Simulation summary

compound	system	method	remark	result
SiO2 on relaxed Si0.25Ge0.75(001)	Ge dangling bond (backed by two Ge and one Si) (charge 0; spin moment 1 μB; 0.5 Å into the Si0.25Ge0.75 from the interface; nearest its centre are Ge at 0.0 Å, Si at 2.4 Å and Ge at 2.5 Å) in a stack	PBEsol on HSE06 geometries	atoms' shifts narrowly missed their lab check; one small model of the interface; the alloy is an ordered stand-in	initial-state Ge 2p binding-energy shift caused by the defect (one atom 0.0 Å from the defect's centre) -0.03 eV; initial-state Si 2p binding-energy shift caused by the defect (one atom 2.4 Å from the defect's centre) -0.04 eV; initial-state Ge 2p binding-energy shift caused by the defect (mean over 2 atoms 2.5 Å from the defect's centre) -0.03 eV; initial-state O 1s binding-energy shift caused by the defect (one atom 3.0 Å from the defect's centre) 0.00 eV; initial-state O 1s binding-energy shift caused by the defect (mean over 2 atoms 3.4 Å from the defect's centre) -0.01 eV; initial-state O 1s binding-energy shift caused by the defect (one atom 3.5 Å from the defect's centre) -0.03 eV
Si0.5Ge0.5 grown pseudomorphically on Si(001)	Si vacancy (charge -2; 7.7 Å into the Si0.5Ge0.5 from the interface; nearest its centre are Ge at 1.8 Å, Si at 1.9 Å and Ge at 2.0 Å) in a stack	PBEsol on HSE06 geometries	atoms' shifts narrowly missed their lab check; one small model of the interface; not converged with the cell's size	initial-state Ge 2p binding-energy shift caused by the defect (one atom 4.4 Å from the defect's centre) -0.33 eV